Simulation summary

crystal & symmetry & case & theory & remark & result \\
\hline
Ge1 N8 Si4 Zr1 & I-4 & ε$_{biax}$ = -0.8% in the (001) plane & DFT-r2SCAN & - & a-axis length 6.698 Å; unit-cell parameter c 6.686 Å; volumetric mass density 4.299 g cm⁻³; mean nearest-neighbor separation 1.762 Å; min. Ge–1NN distance 1.896 Å; longest Ge–neighbour distance in the first coordination sphere 1.896 Å \\
HfVO$_{4}$ (hafnium vanadium oxide) & Pmc2$_{1}$ & uniaxial [001] strain of +1% & DFT (LDA) & - & average DOS within approximately ±0.4 eV of the Fermi level 0.300 states/eV per atom; highest spin magnetic moment among all atomic sites 0.798 μB \\
Al1 Ga5 N5 P1 & P3m1 & at 16 GPa & PBEsol+D3(BJ) & - & average DOS within approximately ±0.4 eV of the Fermi level 0.063 states/eV per atom \\
MnCl$_{2}$ (manganese chloride) & - & nanosheet & DFT-PBEsol & not the ground state & highest spin magnetic moment among all atomic sites 4.335 μB \\
MgSnO$_{2}$ (magnesium tin oxide) & P4mm & - & r2SCAN+rVV10 & doubtful: it includes the strain energy of another functional's geometry & formation enthalpy -1.97 eV per atom \\
Ga4NSb3 & P-43m & - & PET-MAD-S 1.6 (machine-learned potential) & - & B$_{0}$ 63 GPa \\
layered perovskite Sr2RuO4 & I4/mmm & - & DFT-PBE & - & formation enthalpy -2.11 eV per atom \\
Ba$_{3}$SrSi$_{8}$ (barium strontium silicide) & Cmmm & ε$_{biax}$ = +0.8% in the (001) plane & DFT-PBEsol & - & longest Sr–neighbour distance in the first coordination sphere 3.450 Å; (001) out-of-plane strain -0.593 % \\
WMoSe$_{4}$ (tungsten molybdenum selenide) & P-6m2 & ε$_{biax}$ = +1.5% in the (0001) plane & PET-OMat-S+D3(BJ) (machine-learned potential) & - & E$_{strain}$ 5.944 meV per atom; direction-averaged in-plane stress σ$_{ip}$ (positive for tension) 3.134 GPa \\
TiCoSi (titanium cobalt silicide) & P-62m & ε$_{biax}$ = -1.5% in the (0001) plane & SCAN & - & average DOS within approximately ±0.2 eV of the Fermi level 0.576 states/eV per atom \\
CaFeCoP2 & I-4m2 & - & DFT-PBE & - & formation enthalpy -0.86 eV per atom \\
Au$_{2}$Se$_{3}$ (gold selenide) & Fdd2 & - & vdW-DF-C09 & doubtful: it relaxed to a cell whose proportions differ from the given one's by over 8% & formation enthalpy 0.14 eV per atom \\
Ni-Au-In compound NiAuIn$_{2}$ & P2/m & - & PET-OMat-S (machine-learned potential) & - & lowest zone-center optical phonon frequency (negative if imaginary) 39.76 cm^-1 \\
21R-SiC & R3m & - & revTPSS & - & average DOS within approximately ±0.4 eV of the Fermi level 0.180 states/eV per atom \\
L10 PdZn & - & - & DFT-r2SCAN & doubtful & lowest zone-center optical phonon frequency (negative if imaginary) 160.8 cm^-1 \\
Au5HCl4 & I4/mmm & at 3 GPa & B3LYP & - & calculated bandgap energy 1.33 eV \\